Q: What does SevenNet-0 (machine-learned potential) give for tetragonal SrRuP (strontium ruthenium phosphide) (P4/nmm)?
A: The K0 is 34 GPa.

Q: What does PBEsol give for rhombohedral GaAl3P3Sb (R3m)?
A: The K0 is 75 GPa.

Q: What does SevenNet-0 (machine-learned potential) give for rhombohedral CaMgSc2Zn4 intermetallic (R-3m)?
A: The K0 is 60 GPa.

Q: What does PET-OMat-S (machine-learned potential) give for orthorhombic Hf3Zr2TiAg6 intermetallic (Cmm2)?
A: The K0 is 107 GPa.

Task: estimate the PET-OMAD-S (machine-learned potential) result for cubic MgCu4Bi intermetallic (F-43m).
Answer: K0 93 GPa

Task: estimate the PET-MAD-S 1.6+D3(BJ) (machine-learned potential) result for monoclinic Bi8SeS5Te6 (Pm).
Answer: K0 25 GPa

Task: estimate the r2SCAN result for trigonal IrCo4Pt intermetallic (P-3m1).
Answer: K0 239 GPa

Q: What does PET-MAD-S 1.6 (machine-learned potential) give for rhombohedral SrLa3MgIn3 intermetallic (R3m)?
A: The K0 is 40 GPa.

Task: estimate the PBEsol result for hexagonal MoCo2 intermetallic (P63/mmc).
Answer: K0 299 GPa

Task: estimate the PET-OMat-S (machine-learned potential) result for orthorhombic Au2GaSn2 intermetallic (Cmc21).
Answer: K0 55 GPa

Task: estimate the PBEsol result for monoclinic La2PtSn2 intermetallic (C2/m).
Answer: K0 79 GPa

Q: What does PET-MAD-S 1.6 (machine-learned potential) give for CsMgBi (P4/nmm)?
A: The K0 is 18 GPa.

Task: estimate the PBEsol result for CaAu2Zn5 (Immm).
Answer: K0 74 GPa

Q: What does PET-MAD-S 1.6 (machine-learned potential) give for Hf2TiMoSi2 (P21/m)?
A: The K0 is 144 GPa.

Task: estimate the PBEsol result for Y5ScGa2O2 (Amm2).
Answer: K0 87 GPa

Task: estimate the r2SCAN result for orthorhombic TaNbRu intermetallic (Fmm2).
Answer: K0 238 GPa

Q: What does MACE-MPA-0 (machine-learned potential) give for rhombohedral Ti3MoC4 (titanium molybdenum carbide) (R-3m)?
A: The K0 is 295 GPa.

Task: estimate the PBEsol result for rhombohedral Sn5STe4 (R-3m).
Answer: K0 49 GPa

Task: estimate the PET-MAD-S 1.6 (machine-learned potential) result for cubic strontium fluorotitanate (Fm-3m).
Answer: K0 57 GPa

Q: What does PET-OMAD-S (machine-learned potential) give for InAl5P3As3 (P3m1)?
A: The K0 is 91 GPa.

Task: estimate the SG4 result for tetragonal Cu2InGaS4 (copper indium gallium sulfide) (I-42m).
Answer: K0 82 GPa

Q: What does PET-OMat-S (machine-learned potential) give for monoclinic Ca2GaAl2 intermetallic (C2/m)?
A: The K0 is 43 GPa.

Task: estimate the PBEsol result for chalcopyrite ZnSiSb2.
Answer: K0 57 GPa

Q: What does vdW-DF-cx give for δ-TiCu (P4/mmm)?
A: The K0 is 135 GPa.

Task: estimate the PBEsol result for tetragonal W2IrRh intermetallic (P4/mmm).
Answer: K0 342 GPa

Task: estimate the PBEsol result for CoNiZn2 (Fm-3m).
Answer: K0 181 GPa

Q: What does MACE-MPA-0 (machine-learned potential) give for cubic ScCoCuIn intermetallic (F-43m)?
A: The K0 is 107 GPa.

Q: What does MACE-MPA-0 (machine-learned potential) give for Mg2GaAlIn2O8 (Cm)?
A: The K0 is 149 GPa.

Task: estimate the MACE-MPA-0 (machine-learned potential) result for hexagonal Ba2Ga3Ge (barium gallium germanide) (P6/mmm).
Answer: K0 35 GPa

Q: What does r²SCAN+D3(BJ) give for monoclinic Te4As3PS2 (Cm)?
A: The K0 is 14 GPa.

Q: What does PBEsol give for orthorhombic Ti3AlP (titanium aluminum phosphide) (Cmcm)?
A: The K0 is 120 GPa.

Task: estimate the PBEsol result for NaTlCl4 (I41/a).
Answer: K0 18 GPa